Computed values

Crystal & Space group & System & Functional & Remark & Result \\
\hline
La$_3$WO$_9$B & P6$_3$ & electrons in the conduction band & r2SCAN + SOC & The electrons are so heavy that they may hop rather than move in bands, which the calculation assumes & Seebeck coefficient at 300 K (doping 1e+18 per cm³) -679 μV/K; Seebeck coefficient at 300 K (doping 1e+19 per cm³) -480 μV/K; Seebeck coefficient at 300 K (doping 1e+20 per cm³) -283 μV/K; Seebeck coefficient at 300 K (doping 1e+21 per cm³) -95 μV/K \\
chalcopyrite SnMgAs$_2$ & - & electrons in the conduction band & r2SCAN + SOC & - & Seebeck coefficient at 300 K (doping 1e+18 per cm³) -202 μV/K; Seebeck coefficient at 300 K (doping 1e+19 per cm³) -67 μV/K; Seebeck coefficient at 300 K (doping 1e+20 per cm³) -36 μV/K \\
In$_2$SrP$_2$ & P6$_3$/mmc & electrons in the conduction band & r2SCAN + SOC & The undoped crystal's own electrons and holes change the coefficient by 10 μV/K or more up to 10¹⁸ per cm³ at 900 K, and the second set's often at heavier doping and lower temperature too. Those values hang on the gap, and on giving electrons and holes the same relaxation time. r2SCAN usually makes a gap too narrow. HSE06 gives these bands a gap of 1.03 eV & Seebeck coefficient at 300 K (doping 1e+18 per cm³) -228 μV/K; Seebeck coefficient at 300 K (doping 1e+19 per cm³) -118 μV/K; Seebeck coefficient at 300 K (doping 1e+20 per cm³) -148 μV/K; Seebeck coefficient at 300 K (doping 1e+21 per cm³) -52 μV/K \\
VCaF$_7$ & P2$_1$/m & electrons in the conduction band & r2SCAN + SOC & The electrons are so heavy that they may hop rather than move in bands, which the calculation assumes & Seebeck coefficient at 300 K (doping 1e+18 per cm³) -796 μV/K; Seebeck coefficient at 300 K (doping 1e+19 per cm³) -598 μV/K; Seebeck coefficient at 300 K (doping 1e+20 per cm³) -400 μV/K; Seebeck coefficient at 300 K (doping 1e+21 per cm³) -210 μV/K \\
CaPd2F6 & C2/c & holes & r2SCAN + SOC & The undoped crystal's own electrons and holes change the coefficient by 10 μV/K or more up to 10¹⁹ per cm³ at 900 K, and the second set's often at heavier doping and lower temperature too. Those values hang on the gap, and on giving electrons and holes the same relaxation time. r2SCAN usually makes a gap too narrow. HSE06 gives these bands a gap of 2.71 eV & Seebeck coefficient at 300 K (doping 1e+18 per cm³) 672 μV/K; Seebeck coefficient at 300 K (doping 1e+19 per cm³) 474 μV/K; Seebeck coefficient at 300 K (doping 1e+20 per cm³) 276 μV/K; Seebeck coefficient at 300 K (doping 1e+21 per cm³) 85 μV/K \\
lithium metatantalate & P2$_1$3 & electrons in the conduction band & HSE06 + SOC & - & Seebeck coefficient at 300 K (doping 1e+18 per cm³) -701 μV/K; Seebeck coefficient at 300 K (doping 1e+19 per cm³) -503 μV/K; Seebeck coefficient at 300 K (doping 1e+20 per cm³) -307 μV/K; Seebeck coefficient at 300 K (doping 1e+21 per cm³) -129 μV/K \\
SnGeS2 & Pmc21 & holes & HSE06 + SOC & - & Seebeck coefficient at 300 K (doping 1e+18 per cm³) 405 μV/K; Seebeck coefficient at 300 K (doping 1e+19 per cm³) 215 μV/K; Seebeck coefficient at 300 K (doping 1e+20 per cm³) 80 μV/K; Seebeck coefficient at 300 K (doping 1e+21 per cm³) 57 μV/K \\
Ba7In2Se6F8 & C2/m & electrons & r2SCAN + SOC & - & Seebeck coefficient at 300 K (doping 1e+18 per cm³) -433 μV/K; Seebeck coefficient at 300 K (doping 1e+19 per cm³) -243 μV/K; Seebeck coefficient at 300 K (doping 1e+20 per cm³) -85 μV/K \\
weberite-type AlZnAg$_2$F$_7$ & - & electrons in the conduction band & r2SCAN + SOC & - & Seebeck coefficient at 300 K (doping 1e+18 per cm³) -413 μV/K; Seebeck coefficient at 300 K (doping 1e+19 per cm³) -222 μV/K; Seebeck coefficient at 300 K (doping 1e+20 per cm³) -73 μV/K \\
NiAs-type MgSe & P63/mmc & holes & HSE06 + SOC & - & Seebeck coefficient at 300 K (doping 1e+18 per cm³) 529 μV/K; Seebeck coefficient at 300 K (doping 1e+19 per cm³) 338 μV/K; Seebeck coefficient at 300 K (doping 1e+20 per cm³) 179 μV/K; Seebeck coefficient at 300 K (doping 1e+21 per cm³) 54 μV/K \\
RhGaF$_6$ & R-3 & electrons in the conduction band & r2SCAN + SOC & - & Seebeck coefficient at 300 K (doping 1e+18 per cm³) -722 μV/K; Seebeck coefficient at 300 K (doping 1e+19 per cm³) -524 μV/K; Seebeck coefficient at 300 K (doping 1e+20 per cm³) -327 μV/K; Seebeck coefficient at 300 K (doping 1e+21 per cm³) -144 μV/K \\
LaTiAsO2 & Cmcm & electrons & HSE06 + SOC & - & Seebeck coefficient at 300 K (doping 1e+18 per cm³) -95 μV/K; Seebeck coefficient at 300 K (doping 1e+19 per cm³) -156 μV/K; Seebeck coefficient at 300 K (doping 1e+20 per cm³) -68 μV/K; Seebeck coefficient at 300 K (doping 1e+21 per cm³) -15 μV/K \\